Computed values

Formula, Symmetry, Case, Method, Mean atomic volume [Å3/atom]
Nb₃Se₈Ta, "P2/m, #10", uniaxial strain ∥ [100]: +1.5%, DFT (r2SCAN), 22.7